Q: What does r2SCAN+rVV10 give for BeO(10-10) (P63mc) grown on KTbS2(10-14) (R-3m)?
A: The work of separation per unit area is 1.14 J m⁻², the minimum distance across the interface d_min is 2.29 angstrom and the interface dipole Δ is 0.564 eV.

Q: What does r2SCAN+rVV10 give for Pnma Sr3SiO(001) on Pm-3m SrTiO3(110)?
A: The work of separation per unit area is 1.09 J m⁻², the minimum distance across the interface d_min is 2.47 angstrom and the interface dipole Δ is -1.83 eV.

Q: What does r2SCAN+rVV10 give for W(110)/polar orthorhombic hafnia-type ZrO2(210) (remark: this method failed a lab check: a work of adhesion's change between two substrates)?
A: The interface separation energy is 1.75 J m⁻², the min(W_sep, 2γ_metal) is 1.75 J m⁻² and the contact angle is 123 °.

Task: estimate the r2SCAN+rVV10 result for AlGaAs2(100) (P-4m2) [zincblende (110)] grown on CuAlSe2(101) (I-42d), coincidence cell 3.
Answer: work of separation per unit area 0.629 J m⁻², minimum distance across the interface d_min 2.43 angstrom and interface dipole Δ -0.272 eV